First-principles data

When monoclinic Pb$_4$Sn$_2$NbAsO$_{13}$ (space group C2, #5) (temperature: 300) is calculated with Boltzmann equation in r²SCAN, the mean fractional phonon linewidth at T = 300 K from r²SCAN Boltzmann transport calculations is 8.52 %.
We ran Boltzmann equation in r²SCAN on orthorhombic TlYHgTe$_3$ (space group Cmcm, #63) (temperature: 300) and found that its mean fractional phonon linewidth at T = 300 K from r²SCAN Boltzmann transport calculations is 9.70 %.
When TlCu3S2 (space group P21/c) is calculated with Boltzmann equation in r²SCAN, the mean fractional phonon linewidth at T = 300 K from r²SCAN Boltzmann transport calculations is 25.87 %.
We ran Boltzmann equation in r²SCAN on monoclinic Pb$_3$(AsO$_4$)$_2$ (space group P2$_1$/c, #14) (temperature: 300) and found that its mean fractional phonon linewidth at T = 300 K from r²SCAN Boltzmann transport calculations is 10.60 %.
When monoclinic CrWO$_4$ (space group C2/m, #12) (temperature: 300) is calculated with Boltzmann equation in r²SCAN, the mean fractional phonon linewidth at T = 300 K from r²SCAN Boltzmann transport calculations is 0.80 % and the relative coherence contribution to the lattice thermal conductivity at 300 K (BTE, r2SCAN) is 1.02 %.
When orthorhombic PbLuCuSe$_2$S (space group Pnma, #62) is calculated with Boltzmann equation in r²SCAN, the mean fractional phonon linewidth at T = 300 K from r²SCAN Boltzmann transport calculations is 8.21 %.
When orthorhombic In$_{18}$O$_{19}$ (space group Imm2, #44) (temperature: 300) is calculated with Boltzmann equation in r²SCAN, the mean fractional phonon linewidth at T = 300 K from r²SCAN Boltzmann transport calculations is 5.22 % and the relative coherence contribution to the lattice thermal conductivity at 300 K (BTE, r2SCAN) is 26.37 %.
We ran Boltzmann equation in r²SCAN on orthorhombic LiCrO$_2$ (space group Pnma, #62) (temperature: 300, grain: 20) and found that its mean fractional phonon linewidth at T = 300 K from r²SCAN Boltzmann transport calculations is 1.18 % and its relative coherence contribution to the lattice thermal conductivity at 300 K (BTE, r2SCAN) is 3.00 %.